Computed values

Formula; Space group; Method; Mean spins with what they induce (Co) [μB]
SrCa2LaCo; P4/mmm; r2SCAN; 0.58